{"compound": "reaction HiPr-amd* → iPr-amd* + H* on Co/Si-terminated CoSi2(110)", "system": "HiPr-amd: N,N'-diisopropylacetamidine, iPr-amd: N,N'-diisopropylacetamidinate", "method": "r2SCAN+rVV10//rev-vdW-DF2", "remark": "not checked against measurements", "energy change of the surface reaction, each species adsorbed on its own [eV]": -0.20}
{"compound": "the reaction Ir(C2H4)2(acac)* + H* → Ir(C2H4)2* + Hacac* on Ir(111)", "system": "Hacac: acetylacetone (enol), acac: acetylacetonate", "method": "r2SCAN+rVV10//rev-vdW-DF2", "remark": "this method puts whole depositions too far uphill", "energy change of the surface reaction, each species adsorbed on its own [eV]": -0.48}
{"compound": "the reaction MoOBr2* → MoOBr* + Br* on Si-terminated Mo3Si(110)", "method": "RPBE//rev-vdW-DF2", "remark": "this method puts whole depositions too far uphill", "energy change of the surface reaction, each species adsorbed on its own [eV]": -0.19}
{"compound": "C2H5* -> CH3CH* + H* on RhSi(011) with the MnP structure, Si-terminated, in the b < a < c setting", "method": "r2SCAN+rVV10//rev-vdW-DF2", "remark": "not checked against measurements", "energy change of the surface reaction, each species adsorbed on its own [eV]": 0.73}
{"compound": "methylated amorphous SiO2 (a model of SiOCH), with 2.8 Si-CH3 and 1.4 OH per nm²", "system": "reaction O-H* + CoCp2 → O-Co(C5H5)* + CpH (CoCp2 = bis(cyclopentadienyl)cobalt) at a full inhibitor layer of bis(dimethylamino)dimethylsilane (bound by SiMe2(NMe2)2 + H* → SiC4H12N* + C2H7N; 0.7 per nm²), 1.45 nm² cell", "method": "r2SCAN+rVV10", "remark": "not checked against measurements; one patch of a glass that a learned potential made; the slab may have a lower form", "reaction energy from the separated reactants to the adsorbed products [eV]": 0.19, "reaction energy between isolated reactants and isolated products [eV]": 1.49}
{"compound": "the reaction Al(CH3)3Cl* + Rh(CO)2* → Al(CH3)2Cl* + Rh(CH3)(CO)2* on Rh(111)", "method": "optB88-vdW//rev-vdW-DF2", "remark": "this method puts whole depositions too far uphill; a pose with a barely broken bond is lower", "energy change of the surface reaction, each species adsorbed on its own [eV]": -1.04}
{"compound": "the reaction cyclo[C(CCH2)CCHCHCH]* → cyclo[CCCHCHCH]* + CH2C* on Si-terminated NiSi2(111)", "method": "rev-vdW-DF2", "remark": "not checked against measurements", "energy change of the surface reaction, each species adsorbed on its own [eV]": 0.53}
{"compound": "scission of surface-bound CH3C(C)O into surface-bound CH3CO and a carbon adatom on Ru(0001)", "method": "optB88-vdW//rev-vdW-DF2", "remark": "not checked against measurements", "energy change of the surface reaction, each species adsorbed on its own [eV]": -0.10}
{"compound": "the reaction CO2* → CO* + O* on Mo(321)", "method": "rev-vdW-DF2", "remark": "not checked against measurements", "energy change of the surface reaction, each species adsorbed on its own [eV]": -1.21}
{"compound": "*SiCl2N(CH3)2 → *SiClN(CH3)2 + *Cl on NbSi2(10-12) (Si-terminated)", "method": "r2SCAN+rVV10//rev-vdW-DF2", "remark": "not checked against measurements", "energy change of the surface reaction, each species adsorbed on its own [eV]": -0.34}
{"compound": "the reaction HCl* → Cl* + H* on Al/Sc-terminated Al3Sc(111) precovered with 8.6 Cl per nm²", "system": "1.16 nm² cell", "method": "RPBE//rev-vdW-DF2", "remark": "not checked against measurements", "energy change of the surface reaction, each species adsorbed on its own [eV]": -0.82}
{"compound": "the reaction RuF4* → RuF3* + F* on Al-terminated RuAl(100)", "method": "RPBE//rev-vdW-DF2", "remark": "this method puts whole depositions too far uphill", "energy change of the surface reaction, each species adsorbed on its own [eV]": -0.15}